Simulation summary

formula, space group, method, result
ScInAl₂O₆, #146, SevenNet-l3i5 (machine-learned potential), formation energy -2.73 eV/atom
IrRh₅, #12, RPBE, average DOS within approximately ±0.2 eV of the Fermi level 1.320 states/eV per atom
AlIn₃O₆, #146, DFT (PBE), static k value 13.8
InGaAlAs₃, #44, DFT (PBE), electron effective mass 0.03 m₀